First-principles data

Q: What does r2SCAN meta-GGA give for aluminum zirconium carbide (Al$_{4}$ZrC$_{4}$) (space group #164) (under uniaxial strain of -2% in the [1$\bar{1}$00] direction)?
A: The ⟨ε$_{⊥}$⟩ is 0.451 %.

Q: What does DFT (PBE) give for Li$_{6}$O$_{2}$ClBr (space group #123) (under uniaxial strain of +3.6% in the [001] direction)?
A: The ⟨ε$_{⊥}$⟩ is -0.912 %.

Q: What does PBE+D3(BJ) give for 1T-SnSe2 (space group P-3m1) (+1% uniaxial strain along [1-100])?
A: The ⟨ε$_{⊥}$⟩ is -0.326 %.

Task: estimate the PBE+D3(BJ) result for GaIn$_{3}$Te$_{2}$Se$_{2}$ (space group #156) (under uniaxial strain of +0.8% in the [11$\bar{2}$0] direction).
Answer: ⟨ε$_{⊥}$⟩ -0.211 %

Q: What does PBE+D3(BJ) give for WSeTe (space group #186) (under uniaxial strain of +2% in the [11$\bar{2}$0] direction)?
A: The ⟨ε$_{⊥}$⟩ is -0.335 %.

Q: What does DFT (PBEsol) give for Nb$_{4}$CN$_{3}$ (space group #164) (under uniaxial strain of +1% in the [0001] direction)?
A: The ⟨ε$_{⊥}$⟩ is -0.370 %.

Q: What does rev-vdW-DF2 give for titanium molybdenum sulfide (TiMoS$_{4}$) (space group #187) (under uniaxial strain of -1.5% in the [1$\bar{1}$00] direction)?
A: The ⟨ε$_{⊥}$⟩ is 0.327 %.

Q: What does DFT (PBEsol) give for Sr$_{2}$NaSiI (space group #99) (under uniaxial strain of +2% in the [001] direction)?
A: The ⟨ε$_{⊥}$⟩ is -0.073 %.

Task: estimate the DFT (PBEsol) result for HfTiTa2Nb2C6 (space group P3m1) (+2.4% uniaxial strain along [0001]).
Answer: ⟨ε$_{⊥}$⟩ -0.563 %

Q: What does DFT (PBE) give for GeSiO4 (space group C2221) (-1% uniaxial strain along [001])?
A: The ⟨ε$_{⊥}$⟩ is 0.102 %.

Task: estimate the DFT (PBEsol) result for 21R-SiC (under uniaxial strain of -1% in the [1$\bar{1}$00] direction).
Answer: ⟨ε$_{⊥}$⟩ 0.157 %

Task: estimate the DFT (PBEsol) result for tantalum niobium vanadium nitride (Ta$_{2}$Nb$_{3}$VN$_{6}$) (space group #156) (under uniaxial strain of +1% in the [1$\bar{1}$00] direction).
Answer: ⟨ε$_{⊥}$⟩ -0.237 %

Q: What does DFT (PBEsol) give for gallium aluminum nitride (GaAl$_{3}$N$_{4}$) (space group #156) (under uniaxial strain of +1.6% in the [0001] direction)?
A: The ⟨ε$_{⊥}$⟩ is -0.303 %.

Task: estimate the rev-vdW-DF2 result for MoWSe$_{3}$Te (space group #156) (under uniaxial strain of -4.5% in the [1$\bar{1}$00] direction).
Answer: ⟨ε$_{⊥}$⟩ 0.953 %

Task: estimate the DFT (PBEsol) result for MoSi2-type Hf2Cu (space group I4/mmm) (-1.2% uniaxial strain along [001]).
Answer: ⟨ε$_{⊥}$⟩ 0.433 %

Q: What does DFT (PBEsol) give for TiCr3O6 (space group R3) (+1% uniaxial strain along [1-100])?
A: The ⟨ε$_{⊥}$⟩ is -0.341 %.

Q: What does DFT (PBEsol) give for MgCu2-type Zn$_{2}$Zr (under uniaxial strain of -2% in the [001] direction) (remark: doubtful)?
A: The ⟨ε$_{⊥}$⟩ is 0.598 %.

Q: What does DFT (PBE) give for AgCuSn (space group I4/mmm) (-2.4% uniaxial strain along [110])?
A: The ⟨ε$_{⊥}$⟩ is 0.826 %.

Q: What does DFT (PBE) give for Zn$_{3}$MgS$_{2}$Se$_{2}$ (space group #156) (under uniaxial strain of -1.5% in the [0001] direction)?
A: The ⟨ε$_{⊥}$⟩ is 0.394 %.

Task: estimate the DFT (PBEsol) result for KSrCO3F (space group P-6m2) (+0.75% uniaxial strain along [0001]).
Answer: ⟨ε$_{⊥}$⟩ -0.111 %

Q: What does r²SCAN+D3(BJ) give for Mo3ReS5Se3 (space group P3m1) (-1.2% uniaxial strain along [11-20])?
A: The ⟨ε$_{⊥}$⟩ is 0.262 %.

Q: What does DFT (PBE) give for argutite (GeO$_{2}$) (under uniaxial strain of -3% in the [001] direction)?
A: The ⟨ε$_{⊥}$⟩ is 1.165 %.

Task: estimate the DFT (PBEsol) result for SrCoNO2 (space group P4/mmm) (+1.6% uniaxial strain along [110]).
Answer: ⟨ε$_{⊥}$⟩ -0.303 %

Q: What does DFT (PBEsol) give for CoFeMn$_{2}$V$_{2}$Ti$_{2}$ (space group #99) (under uniaxial strain of +1% in the [001] direction)?
A: The ⟨ε$_{⊥}$⟩ is -0.247 %.